Ga2TeSe (Pm); HSE06+D3(BJ) (remark: doubtful: it includes the strain energy of another functional's geometry); formation energy referenced to the R3m phases of GaSe and GaTe: 15.37 meV atom⁻¹
Ga4Te3Se (Pm); MS-B86bl (remark: doubtful: it includes the strain energy of another functional's geometry); formation energy referenced to the R3m phases of GaSe and GaTe: 13.74 meV atom⁻¹